DFT-r2SCAN run on Nb4AlC3 in P63/mmc, dilute S solute (remark: it replaces C; with a chemical potential of -1.01 eV for the replaced atom) finished: ΔH_sol (elemental solute reference) = 0.22 eV
DFT-r2SCAN run on Fe6Ge5 in C2/m, dilute-limit Y incorporation (remark: it replaces Ge; with a chemical potential of 0.0 eV for the replaced atom) finished: ΔH_sol (elemental solute reference) = -0.01 eV
DFT-r2SCAN run on BaMg2Ge2 in I4/mmm, dilute Rh solute (remark: it replaces Ge; with a chemical potential of -0.59 eV for the replaced atom) finished: ΔH_sol (elemental solute reference) = -0.46 eV
DFT-r2SCAN run on ordered Sn0.75Ge0.25 in P-4m2, dilute-limit Ti incorporation (remark: it replaces Sn; with a chemical potential of 0.0 eV for the replaced atom) finished: ΔH_sol (elemental solute reference) = 1.16 eV
DFT-r2SCAN run on Ti2CN in P4/mmm, dilute Sr solute on Ti's site (remark: with a chemical potential of -2.06 eV for the replaced atom) finished: ΔH_sol (elemental solute reference) = 3.72 eV
DFT-r2SCAN run on delta-FeAl3Si2 in Pbcn, dilute-limit Sb incorporation (remark: it replaces Si; with a chemical potential of 0.0 eV for the replaced atom) finished: ΔH_sol (elemental solute reference) = 0.91 eV
DFT-r2SCAN run on ZrCu4Ag in F-43m, dilute-limit Si incorporation (remark: it replaces Cu; with a chemical potential of -0.18 eV for the replaced atom) finished: ΔH_sol (elemental solute reference) = -1.04 eV
DFT-r2SCAN run on BaMo6S8 in R-3, dilute-limit Si incorporation (remark: it replaces S; with a chemical potential of -1.56 eV for the replaced atom) finished: ΔH_sol (elemental solute reference) = 1.17 eV